formula  theory  remark  result
ScAgP2S6 homobilayer  r²SCAN+rVV10  this method failed a lab check: work of separation  work of adhesion (Wad) 0.246 J/m^2
Fm-3m Au(111)/R-3m NiBr2(0001) junction  r²SCAN+rVV10  this method failed a lab check: work of separation  ideal work of separation (W_sep) 0.409 J/m^2
P63/mmc InGaO3(0001)/P212121 BaSiO3(001) junction  r²SCAN+rVV10  -  ideal work of separation (W_sep) 1.18 J/m^2; minimum atom–atom distance between film and substrate 1.89 angstrom; interfacial dipole 1.30 eV
Fm-3m Al(111)/Pmmn Cu3Al(001) junction, lattice match 3  r²SCAN+rVV10  -  ideal work of separation (W_sep) 2.45 J/m^2; minimum atom–atom distance between film and substrate 2.39 angstrom; Φ(Al) − Φ(Cu3Al) -0.794 eV
Pna21 ZnSiN2(100)/I41/amd GdVO4(110) junction  r²SCAN+rVV10  -  ideal work of separation (W_sep) 1.24 J/m^2; minimum atom–atom distance between film and substrate 1.62 angstrom; interfacial dipole -0.748 eV
F-43m HoNiSb(100) on Fd-3m Ge(100)  r²SCAN+rVV10  -  ideal work of separation (W_sep) 1.79 J/m^2; minimum atom–atom distance between film and substrate 2.23 angstrom; interfacial dipole -0.714 eV
Pnma YF3(010)/Fd-3m Si(110) junction, lattice match 2  r²SCAN+rVV10  -  ideal work of separation (W_sep) 0.544 J/m^2; minimum atom–atom distance between film and substrate 1.71 angstrom; interfacial dipole -1.21 eV
P6/mmm MgB2(0001)/Fm-3m ThO2(111) junction  r²SCAN+rVV10  this method failed a lab check: work of separation  ideal work of separation (W_sep) 1.16 J/m^2
Pm-3m RuAl(110)/P63/mmc V2AlC(10-10) junction  r²SCAN+rVV10  -  ideal work of separation (W_sep) 2.93 J/m^2; minimum atom–atom distance between film and substrate 2.59 angstrom; Φ(RuAl) − Φ(V2AlC) 0.461 eV
P42/mnm IrO2(110)/Pmn21 Cu2ZnSiS4(110) junction  r²SCAN+rVV10  this method failed a lab check: work of separation  ideal work of separation (W_sep) 1.13 J/m^2
Fm-3m Ag(110) on I-42d CuInSe2(110)  r²SCAN+rVV10  this method failed a lab check: work of separation  ideal work of separation (W_sep) 1.15 J/m^2
Pnma P2O5(100)/Fm-3m Xe(110) junction  r²SCAN+rVV10  -  ideal work of separation (W_sep) 0.0699 J/m^2; minimum atom–atom distance between film and substrate 3.42 angstrom; interfacial dipole 0.0756 eV
P4/nmm BaZrN2(001)/Amm2 BaTiO3(100) junction, lattice match 3  r²SCAN+rVV10  -  ideal work of separation (W_sep) 1.05 J/m^2; minimum atom–atom distance between film and substrate 1.85 angstrom; interfacial dipole -2.37 eV
Cmcm YGe(111)/P-4m2 Ga2AsP(100) [zincblende (110)] junction  r²SCAN+rVV10  this method failed a lab check: work of separation  ideal work of separation (W_sep) 1.47 J/m^2
F-43m BN(100)/I4/mmm Ba2ZrO4(001) junction  r²SCAN+rVV10  -  ideal work of separation (W_sep) 1.54 J/m^2; minimum atom–atom distance between film and substrate 1.39 angstrom; interfacial dipole 3.44 eV
Pm-3m TaIr3(110)/P4/mcc TaTe4(110) junction  r²SCAN+rVV10  -  ideal work of separation (W_sep) 2.11 J/m^2; minimum atom–atom distance between film and substrate 2.54 angstrom; Φ(TaIr3) − Φ(TaTe4) 0.686 eV